Calculations on Li2YO6I in R-3 with r2SCAN meta-GGA yield an enthalpy of formation of -1.94 eV atom⁻¹.
Calculations on the (11-20) surface of AgMnSe2 in P-3m1 (5.6 Å film) with HSE12 yield a net magnetization of 1.00 μ_B/atom.